| Formula | System | Functional | Remark | Mean optical dielectric constant |
|---|---|---|---|---|
| tetragonal (P42/nmc) HfO2 with Ho on 12.5% of the cation sites and compensating vacancies on 3.12% of the O sites | stress-free, one quasi-random Hf28Ho4O62 cell | r2SCAN | not checked against measurements; the tetragonal cell is distorted, and is tetragonal only on average; the cell is held, and may deform if free | 4.63 |
| Tb-substituted polar orthorhombic ZrO2 with Tb on 12.5% of cation sites and 3.12% of the O sites vacant to compensate it | fully relaxed, single Zr28Tb4O62 SQS | HSE06 | not checked against measurements; a more distorted form of the stress-free polar phase is lower | 4.52 |
| Y/Cl co-substituted tetragonal Hf0.5Zr0.5O2 of space group P42/nmc, with Y on 6.25% of cation sites and Cl on 3.12% of anion sites | fully relaxed, single Hf15Zr15Y2O62Cl2 SQS | r2SCAN | not checked against measurements; the tetragonal cell is distorted, and is tetragonal only on average | 4.83 |
| tetragonal (P42/nmc) Hf0.5Zr0.5O2 with La on 12.5% of the cation sites and Mo on 6.25% of the cation sites | stress-free, one quasi-random Hf13Zr13La4Mo2O64 cell | LDA | not checked against measurements; the tetragonal cell is distorted, and is tetragonal only on average | 5.53 |
| Hf0.5Zr0.5O2 with the monoclinic P21/c structure and dual cation substitution by Sc (9.38%) and P (9.38%) | fully relaxed, single Hf13Zr13Sc3P3O64 SQS | r2SCAN | not checked against measurements | 4.43 |
| V/N co-substituted tetragonal ZrO2 of space group P42/nmc, with V on 3.12% of cation sites and N on 1.56% of anion sites | fully relaxed, single Zr31VO63N SQS | PBEsol | not checked against measurements | 5.70 |
| Hf0.5Zr0.5O2 with the monoclinic P21/c structure and dual cation substitution by Zn (3.12%) and W (3.12%) | fully relaxed, single Hf15Zr15ZnWO64 SQS | HSE06 | not checked against measurements | 4.44 |
| ZrO2:Y,Si (P21/c monoclinic), Y on 12.5% and Si on 6.25% of cation sites, compensating vacancies on 3.12% of O sites | fully relaxed, single Zr26Y4Si2O62 SQS | r2SCAN+rVV10 | not checked against measurements; the monoclinic phase is strongly distorted | 4.55 |